Computed values

Ca2YNbO6 in Pc / r²SCAN shifted to the HSE06 gap / refractive index at long wavelengths: 2.00 / electronic permittivity: 4.00 / refractive index at 589 nm: 2.04 / birefringence at long wavelengths: 0.048 / birefringence at 589 nm: 0.052 / Abbe number: 34
PaOTeBr in R3m / r²SCAN shifted to the HSE06 gap+SOC / refractive index at long wavelengths: 3.40 / electronic permittivity: 11.5 / refractive index at 589 nm: 3.04 / birefringence at long wavelengths: 0.481 / birefringence at 589 nm: 0.339 / onset of direct absorption at 1 per μm: 0.75 eV
Cs2TlIn3F12 in R-3m / r²SCAN shifted to the HSE06 gap / refractive index at long wavelengths: 1.52 / electronic permittivity: 2.32 / refractive index at 589 nm: 1.54 / birefringence at long wavelengths: 0.027 / birefringence at 589 nm: 0.031 / Abbe number: 49
C26H42N4 in P-1 / r²SCAN+rVV10 shifted to the HSE06 gap / refractive index at long wavelengths: 1.67 / electronic permittivity: 2.80 / refractive index at 589 nm: 1.70 / birefringence at long wavelengths: 0.126 / birefringence at 589 nm: 0.152 / Abbe number: 33
Mg2PdF8 in C2/m / r²SCAN shifted to the HSE06 gap / refractive index at long wavelengths: 1.63 / electronic permittivity: 2.67 / refractive index at 589 nm: 1.67 / birefringence at long wavelengths: 0.076 / birefringence at 589 nm: 0.082 / Abbe number: 29
La3YS6 in R-3 / r²SCAN+rVV10 shifted to the HSE06 gap / refractive index at long wavelengths: 2.30 / electronic permittivity: 5.29 / refractive index at 589 nm: 2.42 / birefringence at long wavelengths: 0.038 / birefringence at 589 nm: 0.042 / Abbe number: 15
LiBiGe3Te5 in R3m / r²SCAN shifted to the HSE06 gap+SOC / refractive index at long wavelengths: 5.53 / electronic permittivity: 30.6 / refractive index at 589 nm: 5.57 / birefringence at long wavelengths: 0.592 / birefringence at 589 nm: 0.750 / onset of direct absorption at 1 per μm: 0.64 eV
Ba2LaPaAs4 in P2/m / r²SCAN+rVV10 shifted to the HSE06 gap / refractive index at long wavelengths: 3.53 / electronic permittivity: 12.5 / refractive index at 589 nm: 3.33 / birefringence at long wavelengths: 0.218 / birefringence at 589 nm: 0.316 / onset of direct absorption at 1 per μm: 0.78 eV